Simulation summary

Task: estimate the DFT-r2SCAN result for an O atom (bonded to 1 Ga and 3 Zn; 3.14 Å from the defect) at interstitial H (charge +1; as a hydroxyl; nearest metals Ga at 2.5 Å, Ga at 2.6 Å, In at 2.6 Å, Ga at 2.9 Å and Zn at 3.1 Å) in non-crystalline InGaZnO4 (remark: not checked against measurements; a learned potential made the glass; without the cell's charged background, about 0.2 eV higher per unit of positive charge; with the core hole its sign may differ).
Answer: initial-state oxygen 1s core-electron binding energy minus its mean value in the film without defects 0.50 eV and defect-induced initial-state shift in the O 1s binding energy of the same atom 0.03 eV